Simulation summary

LAK on r²SCAN geometries gives an H atom (neighbours Zn at 1.66 Å (which has 3 O), Zn at 1.75 Å (3 O); nearest O at 2.79 and 2.95 Å) at interstitial H (charge -1; as H on metal; nearest metals Zn at 1.7 Å, Zn at 1.8 Å, Ga at 3.3 Å, In at 3.5 Å and In at 3.6 Å) in low-density amorphous structure of InGaZnO4 at 5.24 grams per cubic centimetre (remark: such values missed their lab check, which had only other elements; a learned potential made the glass; usually not the lowest form at this charge; includes a lasting rearrangement of the glass) a ²H quadrupole coupling constant C_Q of 0.083 MHz and an asymmetry parameter of the nuclear quadrupole interaction of 0.01.